Computed values

Compound	Space group	Case	Method	Remark	Result
dimerized Si(100)-(2×1) surface saturated with one H atom per dimer atom	-	reaction Si-H* + MoOCl4 → Si-Cl* + MoHOCl3, 1.18 nm² cell	r²SCAN+rVV10	this method missed its lab check on barriers; an electron probably moves on adsorption	activation energy from the adsorbed state 0.86 eV
monoclinic HfO2	P21/c	vacancy of O, in its lowest form at each charge	HSE06 hybrid DFT	not checked against measurements	ΔE$_{f}$ (q = 0) at a hydrostatic volume change ΔV/V$_{0}$ = -1.5% -30 meV; ΔE$_{f}$ (q = 0) at a hydrostatic volume change ΔV/V$_{0}$ = +1.5% 20 meV; formation enthalpy change of the defect in charge state 0 with -2% equibiaxial strain in the (001) plane -45 meV; formation enthalpy change of the defect in charge state 0 with +2% equibiaxial strain in the (001) plane -16 meV; formation energy change ΔE$_{form}$ of the defect in charge state 0 (uniaxial stress ∥ [100], -1% strain) -4 meV; formation energy change ΔE$_{form}$ of the defect in charge state 0 (uniaxial stress ∥ [100], +1% strain) 0 meV